Simulation summary

gaseous Pd(hfac)2, name: bis(hexafluoroacetylacetonato)palladium by ωB97M-V//ωB97X-D3(BJ) → cation relaxation energy (E_relaxed − E_neutral geometry) -0.26 eV, negative-ion energy change on relaxing from the neutral's geometry -1.13 eV
hydroxylated α-cristobalite SiO2(101) (single silanols, 4.9 OH/nm²), band of the O-H stretch of OH bonded to Si (the lower in wavenumber of 2 such; one mode per cell) at the reacting site before the step O-SiH2I* + H2O → O-SiH2(OH)* + HI (earlier: SiH2I2 binds at O-H and loses I as HI), computational cell 1.6 nm² in area by r2SCAN+rVV10 (remark: such values missed their lab check in r2SCAN+rVV10) → harm. freq. 3694 cm-1, anharmonic vibrational frequency in the Morse approximation 3490 cm-1, harmonic frequency with H replaced by D 2691 cm-1
wurtzite Zn0.67Mg0.33O with 4.17% of the anions replaced by S, zero stress, single Zn32Mg16O46S2 SQS, monodomain state by r2SCAN+rVV10 (remark: this method missed its lab check) → piezo coefficient d33 15.5 pm/V, piezo coefficient d31 -7.1 pm/V, piezo coefficient d15 -11.1 pm/V, effective thin-film piezoelectric constant d33,f, clamped in plane, along c 7.65 pm/V
amorphous InGaZnO4, O atom (bonded to 1 In and 2 Ga; 3.13 Å from the defect) at an O vacancy (charge +2; the missing O was bonded to 2 Ga and 1 Zn; nearest metals Ga at 1.6 Å, Zn at 1.9 Å, Zn at 2.5 Å, Ga at 2.8 Å and Zn at 3.1 Å) by r2SCAN meta-GGA (remark: such values missed their lab check; a learned potential made the glass; includes a lasting rearrangement of the glass) → electric quadrupole coupling constant C_Q of the O-17 nucleus 5.42 MHz, ηQ 0.49
dissociation of MoO(acac)* into Mo(acac)* and O* on Mo(111), acac: acetylacetonate by harmonic transition-state theory on rev-vdW-DF2 (remark: this method missed its lab check on barriers) → log10(kf/s⁻¹) at 200 °C 4.4, log10(kf/s⁻¹) at 300 °C 5.9, log10(kf/s⁻¹) at 400 °C 7.0, log₁₀(k_−1/s⁻¹), reverse step, per site with θ = 1 for each reacting adsorbate, T = 300 °C 7.7
clean C54 TiSi2(001) surface, surface Ti atom (bonded to H and 8 Si, and to Si of the adsorbate; 0.1 Å above the adsorbate-free surface's top heavy atom) beside intact adsorbed SiH2Cl2, areal coverage of 0.64 per square nanometer by r2SCAN ΔSCF on r2SCAN+rVV10 geometries (remark: its lab check passed, but had no case like this; the thin slab distorts; the surface is metastable, as it has a lower form; at best metastable, as a reacted form is lower) → ΔEB(Ti 2p3/2) relative to the substrate line 0.56 eV, initial-state contribution to the substrate-referenced titanium 2p3/2 binding-energy shift 0.82 eV, final-state term of ΔEB(Ti 2p3/2) relative to the substrate peak -0.26 eV
clean AlAs(110), band of the As-H stretch of AsH bonded to three Al (one mode per cell) at the reacting site after the step AsH2C(CH3)3(g) → AsHC(CH3)3* + H* (at two bonded surface atoms (bare Al and bare As)), computational cell 1.4 nm² in area by r2SCAN+rVV10 (remark: the product may have lower forms) → mean bond length ⟨r⟩ of the stretching bonds 1.512 Å, Cartesian IFC between the bonded atoms in the bond direction 16.9 eV/Å²
the reactant complex of the gas-phase addition WOF4 + N2H4 → W(NH2NH)(OH)F4, singlet by r2SCAN-D4//ωB97X-D3(BJ) (remark: not checked against measurements) → relative enthalpy ΔH at 298 K (isolated reactants taken as zero) -81.1 kJ mol⁻¹
bare Cu(111), Ru atom (in O3Ru; bonded to 3 O, and to 2 Cu of the surface) of the adsorbed product of the step RuO4 → RuO3* + O*, coverage 1.14 per nm² by RPBE ΔSCF on r2SCAN+rVV10 geometries (remark: not checked against measurements; the product may have lower forms; less sure for a transition metal in a compound) → ΔEB(Ru 3d5/2) relative to Ru bound to 4 O in RuO4(g), with the adsorbate-free work function φ added to the Fermi-referenced EB -9.17 eV
the aqueous cleavage of the Si-N bond of Si(OSiH3)2(OH)-NHSiH3 (a cluster model of silicon oxynitride) by water, 3 further explicit waters, in pure water, associative path by LC-ωPBE-D3(BJ)/SMD//B3LYP-D4 (remark: this method missed its lab check; in ωB97M-V/SMD it lies below a neighboring minimum, so is no barrier from that side) → relative Gibbs energy of TS2 (hydrogen transfer, 25 °C, separated reactants as zero) 75.5 kJ mol⁻¹, free energy of the H-transfer transition state TS3 relative to the isolated reactants at 25 °C 75.6 kJ mol⁻¹, relative Gibbs energy of TS4 (Si-N bond breaking, 25 °C, separated reactants set to zero) 27.9 kJ mol⁻¹
β-Si3N4 in P63/m, Tc on Si's site, in its lowest form at each charge by HSE06 hybrid DFT (remark: not checked against measurements) → (1+/0) donor level above the valence band 1.68 eV, pressure coefficient of ε(+1/0) − EV 6 meV/GPa, pressure derivative of the (+1/0) level depth below the conduction-band minimum 8 meV/GPa
c-BN, In on the B site, electrically neutral, 1x10^20 defects/cc by HSE06 (partly with r2SCAN force constants) + T-matrix and Boltzmann transport (remark: the same calculation in r2SCAN missed its lab check; from a small supercell, whose images affect the defect strongly) → avg. phonon-defect scattering rate (ΔIFC only, f = 3 THz) 0.17 ns⁻¹, avg. phonon-defect scattering rate (ΔIFC only, f = 4 THz) 0.56 ns⁻¹, avg. phonon-defect scattering rate (ΔIFC only, f = 6 THz) 3.6 ns⁻¹, avg. phonon-defect scattering rate (ΔIFC only, f = 8 THz) 17 ns⁻¹, avg. phonon-defect scattering rate (ΔIFC only, f = 12 THz) 200 ns⁻¹, avg. phonon-defect scattering rate (ΔIFC only, f = 16 THz) 130 ns⁻¹
Cl⁻ formation from gas-phase WFCl2⁻ by neutral loss of WFCl by ωB97M-V//ωB97X-D3(BJ) (remark: not checked against measurements; includes a large, rough spin-orbit shift; a ground state's spin is unsure) → energy of dissociation at 0 K 1.97 eV
TiC in Fm-3m, glide on (110) with slip vector 1/2[1-10], εzz = +3% (z ∥ plane normal), enthalpy at the corresponding fixed σzz by r2SCAN meta-GGA (remark: not checked against measurements) → unstable stacking fault energy γ_usf with relaxation only normal to the slip plane 1827 mJ/m², fractional slip displacement at the energy maximum, relaxed only along the plane normal 0.5, ideal shear strength (atoms relaxed only normal to the slip plane) 20.53 GPa
complexation reaction [Sb(OH)3] + C2H2O4 ⇌ [Sb(C2O4)(OH)(H2O)] + H2O in aqueous medium, ligand, in any protonation state: oxalate by DLPNO-CCSD(T)/CBS//B3LYP-D4 plus ωB97M-V/SMD solvation with no outer waters (remark: not checked against measurements, and ωB97M-V/SMD's mean absolute error on binding constants is 8.1 log units) → log K at 25 °C 4.6
w-ZnO:Be with Be at 33.3% of cation sites, zero stress, single Zn32Be16O48 SQS, monodomain state by DFT-LDA (remark: the same calculation in r2SCAN+rVV10 missed its lab check) → piezo coefficient d33 6.8 pm/V, piezo coefficient d31 -3.6 pm/V, piezo coefficient d15 -7.2 pm/V, effective thin-film piezoelectric constant d33,f, clamped in plane, along c 3.71 pm/V
clean Si(001)-2×1, strained by +1.5% in its plane, reaction SiHCl3(g) → SiHCl2* + Cl* (dissociative adsorption; the two halves go to the two atoms of one dimer) at whichever two nearby dimer atoms give the lowest path (bare Si and bare Si), 2.44 nm² cell by r2SCAN+rVV10 (remark: this method missed its lab check on barriers; a barrierless path may exist) → barrier height referenced to the adsorbed state 0.12 eV, TS energy vs. separated reactants -0.27 eV, activation energy for the back reaction 2.20 eV, Ea,overall (largest energy increase from any state to a later one) 0.12 eV
amorphous TiO2 surface bearing 4.1 OH groups per nm², reaction [C6H6N]* + Ru(tmm)(CO)3 → [C6H6N]Ru(tmm)(CO)2* + CO (Ru(tmm)(CO)3 = tricarbonyl(trimethylenemethane)ruthenium) at a full inhibitor layer of aniline (bound by aniline + OH* → C6H6N* + H2O; 2.7 per nm²), supercell area 1.46 nm², p_gas = 10 Pa by transition-state theory on HSE06-D3(BJ)//r2SCAN+rVV10 (remark: not checked against measurements; an unconfirmed saddle; one patch of a glass that a learned potential made; the separated products may be too high; with estimated vibrations) → log10(r_net / s⁻¹) per site at 150 °C, competing reactions neglected -13.6, log10(r_net / s⁻¹) per site at 250 °C, competing reactions neglected -11.3, log10(r_net / s⁻¹) per site at 350 °C, competing reactions neglected -9.6
zinc-blende SiC, Sb on the C site, each chemical potential set to the energy per atom of the pure element by HSE06 hybrid DFT (remark: not checked against measurements) → formation energy (EF = Eg/2) 6.25 eV, q minimizing the formation energy E_f(q) at EF = Eg/2 above the VBM 1 e, formation energy at the VBM for charge state +1 5.14 eV
gas-phase DEA reaction e⁻ + SH → S⁻ + H by r2SCAN-D4//ωB97X-D3(BJ) (remark: not checked against measurements) → thermodynamic threshold energy at 0 K 1.55 eV
In-doped zinc-blende Ga0.75Sc0.25N (16.7% of cations replaced), fully relaxed, single Ga28Sc12In8N48 SQS by r2SCAN meta-GGA (remark: not checked against measurements) → energy relative to the wurtzite phase 47.8 meV per formula unit
NbBr4 on Si-terminated NbSi2(10-12) by detailed balance with unit sticking on rev-vdW-DF2 (remark: this method missed its lab check on binding energies) → log10 of the desorption rate constant in s⁻¹ at 200 °C -16.3, log10 of the desorption rate constant in s⁻¹ at 300 °C -10.3, log10 of the desorption rate constant in s⁻¹ at 400 °C -6.1
zinc on the aluminum site near the interface of a-Al2O3 on a-InGaZn4O7, 0.4 Å into the amorphous InGaZn4O7 from interface 1, at a site bonded to 5 O, Fermi level at the VBM of amorphous InGaZn4O7, against hcp Zn and fcc Al by r2SCAN meta-GGA (remark: one site in one model; not checked against measurements) → formation energy for a defect charge of 0 5.43 eV, formation energy for a defect charge of -1 5.49 eV
Zn-Zr co-doped h-BN-like GaN (16.7% Zn, 16.7% Zr of cation sites), constrained to be planar, fully relaxed, single Ga32Zn8Zr8N48 SQS by r2SCAN meta-GGA (remark: not checked against measurements) → energy relative to the wurtzite phase 286.1 meV per formula unit
O on an interstitial site of the asymmetric 53° grain boundary (12,-10,-2,3)/(-4,-6,10,13) of hcp Ru, site ranked 135 of 161 by stability with a machine-learned interatomic potential (1 = most stable), 0.77 solute atoms/nm² by r2SCAN meta-GGA (remark: may depend on the cell's size) → shortest O-Ru contact 1.89 Å, Bader charge on the oxygen solute -0.98 e, atomic volume of the O solute (Voronoi) 9.9 Å^3
CH2CHCHC* on Co/Si-terminated CoSi(100) by rev-vdW-DF2 (remark: this method missed its lab check) → energy of formation from CH4(g) and H2(g) 4.24 eV
fcc Ni, substitutional Ta atom by RPBE (remark: this method missed its lab check) → triply degenerate eigenvalue of the elastic dipole tensor (> 0 for dilatation of the crystal) 7.2 eV
[WO(C6H4O2)(C6H5O2)(OH)] (solvent: water), distorted octahedral, singlet, ligand bound by 3 phenolic O and 1 phenolic OH, protonated at coordinated phenolic O; ligand, in any protonation state: catecholate by ωB97M-V/SMD//B3LYP-D4 with no outer waters → HOMO eigenvalue -8.302 eV, LUMO energy level (E_LUMO, potentially a diffuse state) -0.482 eV, solvation free energy (continuum model) -82.0 kJ mol⁻¹, dipole magnitude 9.86 D
strontium-doped HfO2 in the polar Pca2_1 phase, Sr on 3.12% of cation sites with compensating V_O on 1.56% of O sites, fully relaxed, single Hf31SrO63 SQS by r2SCAN+rVV10 → mean Born effective charge on Sr atoms 2.65 e, mean Born effective charge on Hf atoms 5.17 e, mean Born effective charge on O atoms -2.59 e
reaction Si2H5(g) + e⁻ → SiH3SiH⁺(g) + H(g) + 2e⁻ by B2GP-PLYP-D3(BJ)//ωB97X-D3(BJ) (remark: not checked against measurements) → thermodynamic threshold energy at 0 K 11.16 eV
hexagonal ScRuSi, r2SCAN lattice parameters and atomic positions by DFT (PBEsol) → ρλ along the a axis at constant λ 109 ×10⁻¹⁶ Ω m², ρ₀λ product along c (constant mean free path approximation) 12.3 ×10⁻¹⁶ Ω m², ρ·λ (constant-MFP model, with ρ taken as 3/Tr σ) 30.1 ×10⁻¹⁶ Ω m²
HfSiO4 in I4_1/amd, N on the O site, charge +2, spin 1/2, about C1 symmetry, nucleus: O with 1 Si at 1.60 Å and 2 Hf at 2.14 to 2.31 Å, 2.8 Å from the atom with the most spin by PBEsol on HSE06 geometries (remark: a lower, rearranged state exists) → ¹⁷O isotropic hyperfine coupling constant -2.70 MHz, ¹⁷O dipolar hyperfine coupling T (A∥ = a_iso + 2T) -6.47 MHz, ¹⁷O NQCC -2.38 MHz, N↑ − N↓ in the atom's Voronoi cell 0.038 electrons